First-principles data

crystal, functional, activation barrier with respect to the separately adsorbed reactants [eV]
elementary step CHCCHCHCC* + O* → CCCHCHCC* + OH* on Mo(110), RPBE//rev-vdW-DF2, 1.92